Computed values

r2SCAN+rVV10 run on PdTeSe (Cc) finished: computed band gap = 0.0 eV
DFT-HSE06 run on Bi2LiNaTe4 (#166) finished: computed band gap = 1.6 eV
DFT-HSE06 run on Cl6Pb2Sn (#62) finished: computed band gap = 4.2 eV
DFT-r2SCAN run on K2NaP3Zn3 (#187) finished: computed band gap = 1.0 eV
HSE06 with spin-orbit coupling run on INaSnTe (#25) finished: computed band gap = 0.5 eV
r2SCAN+rVV10 run on Ca(IO3)(OH) (P1) finished: computed band gap = 3.8 eV
vdW-DF3-opt2 run on SrPb3Te2I4 (P-3m1) finished: computed band gap = 1.2 eV
DFT-HSE06 run on AlCl6Hg2Li (#1) finished: computed band gap = 4.2 eV